{"formula": "NaSr2LaTi4O12", "sg": "P-42m, no. 111", "case": "neutral Va(Ti), 40-atom supercell, referenced to the pure elements", "xc": "PBE", "ΔEf [eV]": 14.50}